Within HSE06+D3(BJ), In2Te5 in C2/m (+2.25% uniaxial strain along [010]) (remark: without LO-TO splitting) is found to have a top zone-centre optical mode of 209 cm^-1. Within DFT-PBEsol, Gd3GaO in Pm-3m (remark: not the ground state) is found to have a theoretical band-gap energy of 0.0 eV. Within DFT (LDA), L12 Pt3Ag in Pm-3m (-0.8% uniaxial strain along [001]) is found to have a ⟨vF⟩ of 4.459 10⁵ m/s, an energy difference ΔE with respect to the unstrained lattice of 0.289 meV per atom and a uniaxial stress (tension positive) of -0.906 GPa. Within MS2, YCuGa5 in P4/mmm is found to have a mean density of states in a window of roughly ±0.2 eV centred on EF of 0.379 states/eV per atom.